Computed values

Compound	Symmetry	Case	Theory	Remark	Result
Fe4ZnAl3	I4/mmm	-	revTPSS	-	maximum on-site magnetic moment 1.44 μ_B; magnetisation μ0M 0.00 T; absolute spin polarisation at the Fermi level 0.00 %; E(lowest non-FM order) − E(FM) -15 meV per magnetic atom
orthorhombic Fe1 Ir2 W1	#63	-	r2SCAN meta-GGA	-	ΔEf -0.23 eV per atom
triclinic Br1 F1 Mg4 N2 O1 Se5 Y4	#2	(102̄) surface plane	r2SCAN+rVV10	-	E_surf 0.85 J/m²
hexagonal N3 Sr1 Zr2	#186	-	r2SCAN meta-GGA	-	modulus of rigidity 120 GPa; tensile modulus 296 GPa
monoclinic Al1 O4 Sc1 Zn1	#10	-	HSE06 with spin-orbit coupling where it matters, over all directions	-	electron effective mass 0.43 m_e
trigonal K2 N12 W7	#162	-	r2SCAN meta-GGA	-	modulus of rigidity 98 GPa; tensile modulus 248 GPa
Sc2Hf3N6	C2/m	-	HSE06 hybrid DFT	-	calculated minimum direct energy gap 2.13 eV; calculated energy gap including spin-orbit interaction 1.38 eV
Ca2As2O5	Pnma	N on O's site	the study of a defect (r2SCAN, against HSE06's band edges)	-	defect formation energy for a midgap Fermi level, minimized over the allowed atomic chemical potentials 1.53 eV
tetragonal sodium tantalum oxide	-	(100) surface plane	r2SCAN+rVV10	about 0.3 eV less on a face of like energy; a learned potential puts a cut that couldn't be used 0.14 J/m² lower	electron affinity Eea calculated with a semilocal XC functional 4.17 eV; ionisation potential from a semi-local functional 7.01 eV
tetragonal Bi1 Hf2	#139	-	r2SCAN meta-GGA	the magnetic order is undecided	magnetic moment 0.13 μ_B/atom
hexagonal Cu3 Ge2 Ni3 Si1	#189	-	r2SCAN meta-GGA	-	V/N 11.8 A^3/atom
Sr3BiCuTi3O12	R3c	-	r2SCAN meta-GGA	-	magnetic moment 0.00 μ_B/atom
Zr2WRe3	R-3	-	r2SCAN meta-GGA	-	V/N 17.6 A^3/atom
rhombohedral As2 Cd1 K6 Se1	#166	-	G0W0 with spin-orbit coupling	-	calculated Eg 1.98 eV
hexagonal O13 Sr5 V3	#176	-	HSE06 hybrid DFT	-	magnetic moment 0.00 μ_B/atom
trigonal Ag8 Mg1 Ni10 Pt17	#164	-	r2SCAN meta-GGA	-	crystal density 15.15 g/cc; crystal binding energy relative to isolated atoms 4.78 eV per atom; electronic DOS g(EF) 0.641 per eV per atom
hexagonal Al3 Cu1 Ta2	#194	-	r2SCAN, from the Fermi surface	-	average plasma frequency 2.50 eV
tetragonal Gd1 O16 Re1 Zr6	#97	-	r2SCAN meta-GGA	-	crystal density 7.06 g/cc; crystal binding energy relative to isolated atoms 7.15 eV per atom
LaAlTeO6	P-31c	-	r2SCAN+U, at the ground state's structure	-	estimated energy separation from the Ce³⁺ 5d state to the conduction band minimum -0.01 eV
triclinic Ca2 O8 Zr3	#2	-	r2SCAN meta-GGA	-	crystal density 4.41 g/cc; crystal binding energy relative to isolated atoms 6.94 eV per atom
monoclinic Mo2 O15 W3	#11	(100) surface plane	r2SCAN+rVV10	-	ionisation potential from a semi-local functional 8.88 eV; electron affinity Eea calculated with a semilocal XC functional 7.15 eV
trigonal Br3 Lu1 Sb1	#147	-	HSE06 with spin-orbit coupling	-	minimum direct gap minus fundamental gap from HSE06 with spin-orbit coupling 0.00 eV; HSE06 band gap reduction due to spin-orbit coupling 0.31 eV
monoclinic Al1 S3 Si1	#12	-	optB86b-vdW	-	magnetic moment 0.00 μ_B/atom
orthorhombic arsenic dioxide	#62	-	r2SCAN+rVV10	-	calculated Eg 4.49 eV
RbCeSnSe4	P4/nbm	-	HSE06 hybrid DFT	-	calculated minimum direct energy gap 2.07 eV; calculated energy gap including spin-orbit interaction 2.00 eV
Na2Ba3Sr3Ca2B6N12	P-1	-	HSE06 hybrid DFT	-	ΔEf -1.07 eV per atom
orthorhombic Ni1 Ru1 W2	#63	-	r2SCAN meta-GGA	-	ΔEf 0.04 eV per atom
trigonal Be4 Bi2 Zr3	#164	-	r2SCAN+rVV10	-	ΔEf -0.17 eV per atom
monoclinic Ga16 In8 N23 P1	#6	-	HSE06 hybrid DFT	-	ΔEf -0.31 eV per atom
trigonal Bi1 Ce8 O24 Th3	#164	-	r2SCAN meta-GGA	-	calculated Eg 0.18 eV
Cu(NH3)2Br	C2/c	-	HSE06 hybrid DFT	-	calculated minimum direct energy gap 3.50 eV; calculated energy gap including spin-orbit interaction 3.49 eV
tetragonal Au2 Ge1 O4 Zn1	#122	-	HSE06 hybrid DFT	-	calculated minimum direct energy gap 1.30 eV; calculated energy gap including spin-orbit interaction 1.20 eV; crystal density 8.15 g/cc; energy relative to competing phases 103 meV atom⁻¹